According to r2SCAN+rVV10, K3GdBr3Cl3 [R3, rhombohedral] has a density of 2.99 g/cm³, an energy above competing phases of 46 meV/atom and a cohesive energy of 3.79 eV/atom.